First-principles data

Task: estimate the DD-RSH-CAM with spin-orbit coupling result for ZnYPO [R-3m, rhombohedral].
Answer: computed band gap 2.26 eV

Q: What does hybrid DFT (HSE06) give for rhombohedral FeLaO3 [R-3c, rhombohedral]?
A: The computed band gap is 3.73 eV.

Task: estimate the DFT (r2SCAN) result for Al4FeTc3 [Pmma, orthorhombic].
Answer: computed band gap 0.00 eV

Task: estimate the DFT (r2SCAN) result for AlScMgO4 [R3m, rhombohedral].
Answer: computed band gap 5.07 eV

Q: What does evGW0 give for TlAg7Al8S16 [I-4]?
A: The computed band gap is 2.40 eV.

Task: estimate the r2SCANh result for Ti7Pb24SiO40 [P1, triclinic].
Answer: computed band gap 3.59 eV

Q: What does hybrid DFT (HSE06) give for Bi3AsTe3 [R3m, rhombohedral]?
A: The computed band gap is 0.18 eV.

Task: estimate the DFT (r2SCAN) result for TiHf2N [P6_3/mmc, hexagonal].
Answer: computed band gap 0.00 eV

Q: What does hybrid DFT (HSE06) give for CrCuAs2S6 [P2_1/c, monoclinic]?
A: The computed band gap is 1.94 eV.

Q: What does hybrid DFT (HSE06) give for Sr3La4O9 [R3]?
A: The computed band gap is 4.58 eV.

Task: estimate the hybrid DFT (HSE06) result for Gd4SiI5 [C2/m, monoclinic].
Answer: computed band gap 0.00 eV

Task: estimate the GW (G0W0 from r2SCAN) result for TiZr15Y16O56 [R-3m, rhombohedral] (start: r²SCAN).
Answer: computed band gap 4.91 eV

Q: What does DD-r2SCANH with spin-orbit coupling give for SrBi2O4 [C2/m]?
A: The computed band gap is 4.32 eV.

Q: What does DFT (r2SCAN) give for Fe9Nb2Zr [P3m1, trigonal]?
A: The computed band gap is 0.00 eV.

Task: estimate the r2SCAN+rVV10 result for Pb2Sr6O [P2_1/c, monoclinic].
Answer: computed band gap 0.34 eV

Q: What does r2SCAN+rVV10 give for AlZn2AgSe4 [I-42m, tetragonal]?
A: The computed band gap is 1.67 eV.

Task: estimate the an optimally tuned hybrid with spin-orbit coupling result for wolframite-type TaScO4 [P2/c, monoclinic].
Answer: computed band gap 6.44 eV

Q: What does DD-r2SCANH with spin-orbit coupling give for Cu2B2Se3S [C2, monoclinic]?
A: The computed band gap is 2.36 eV.

Task: estimate the hybrid DFT (HSE06) result for Tl2CdBr2Cl2 [Ama2].
Answer: computed band gap 3.76 eV

Task: estimate the DFT-PBEsol result for Cd8Si8Sb15Te [C2, monoclinic].
Answer: computed band gap 0.00 eV

Task: estimate the DFT (r2SCAN) result for IrCoTa [P6_3/mmc, hexagonal].
Answer: computed band gap 0.00 eV

Task: estimate the r2SCANh result for Ba24Ge7SiO40 [I-4m2, tetragonal].
Answer: computed band gap 4.59 eV

Task: estimate the hybrid DFT (HSE06) result for MnCdI4 [C2/m, monoclinic].
Answer: computed band gap 2.68 eV

Task: estimate the PBE0 result for orthorhombic La2CoO4 [Cmce].
Answer: computed band gap 4.25 eV